## interstitial Cl in the Rh(111) subsurface, Cl in its lowest-energy position at 2.15–4.3 Å depth, 1.8 atoms nm⁻²
rev-vdW-DF2 results
remark: metastable, as a structure with a displaced host atom lies over 1 eV lower
vertical position of Cl above the clean surface's outermost atoms: -3.12 Å
shortest Cl–Rh distance: 2.17 Å
Bader net atomic charge Q(Cl): -0.34 e